{"formula": "orthorhombic Al2 B1 Ga1 N4", "sg": "Pmm2", "case": "under 2 GPa pressure", "xc": "HSE06@PBE", "computed band gap [eV]": 3.00}
{"formula": "Nb5C2N3", "sg": "C2/m", "xc": "PET-OMat-S (machine-learned potential)", "energy of formation [eV per atom]": -0.80}
{"formula": "MnFe2Ni9", "sg": "P4/mmm", "case": "+0.75% biaxial strain in the (001) plane", "xc": "RPBE", "computed band gap [eV]": 0.00}
{"formula": "trigonal ordered MoS0.5Se1.5", "sg": "P3m1", "xc": "r2SCAN+D3(BJ)-ATM", "computed band gap [eV]": 0.86}
{"formula": "trigonal Mg2 O3 Zn1", "sg": "P-3m1", "case": "-3.6% axial strain along [0001] at fixed cross-section", "xc": "PBE", "computed smallest direct gap [eV]": 3.299}
{"formula": "cubic Au1 Ge2", "sg": "Fm-3m", "xc": "SevenNet-0 (machine-learned potential)", "bulk modulus [GPa]": 72}
{"formula": "orthorhombic Ni1 Pt1 W2", "sg": "Pmmm", "case": "(001) biaxial strain, ε = +1%", "xc": "PET-OMat-S (machine-learned potential)", "lowest optical phonon at the zone centre (negative if imaginary) [cm⁻¹]": 68.89}
{"formula": "hexagonal ordered NiAs0.5Sb0.5", "sg": "P-6m2", "case": "under 2 GPa pressure", "xc": "MACE-MPA-0 (machine-learned potential)", "remark": "without LO-TO splitting", "top optical phonon [cm⁻¹]": 272}